First-principles data

DFT-LDA gives TlCuO (space group P21/m) a DOS within ~0.4 eV of EF of 0.193 states/eV per atom.
DFT (PBEsol) gives Zr9Pd11 (space group I4/m) (at 16 GPa) a DOS within ~0.4 eV of EF of 0.845 states/eV per atom.
AM05 gives TiFeN (space group P4/nmm) (magnetic ordering: 90° spiral) a DOS within ~0.4 eV of EF of 0.766 states/eV per atom, a maximum local spin moment of 1.773 μ_B and a ΔE vs. the FM-start solution of 124.0 meV per Fe atom.
r2SCAN meta-GGA predicts that CoNiZrSi₂ (space group F222) has a DOS within ~0.4 eV of EF of 0.623 states/eV per atom.